GaAl2P3 in P3m1, +2% uniaxial strain along [0001]; PET-OMAD-S+D3(BJ) (machine-learned potential); atomic volume 20.0 A^3/atom
ZnIn3PTeSe3 in P1; HSE06; heat of formation -0.59 eV atom⁻¹
hcp Ru in P63/mmc, +2% uniaxial strain along [1-100], other dimensions held; HSE06; lowest optical-branch frequency at the BZ center (negative for an imaginary mode) 208.3 cm^-1
CdSiPAs in No. 24, lattice parameters set to MgSiPAs values; CAM-B3LYP; calculated lowest direct bandgap 4.296 eV